First-principles data

Task: estimate the HISS result for extra H atom at an interstitial site near the amorphous Al2O3/amorphous SiO2 interface (distance to interface 2 = 4.3 Å, in a-SiO2, CN(O) = 1 at q = +1, CN(Si) = 1 at q = -1) (remark: one site in one model; its depth differs with its charge; the same calculation in HSE06 missed its lab check).
Answer: thermodynamic charge-state transition energy (+1/-1) measured from the valence band top of amorphous Al2O3 4.83 eV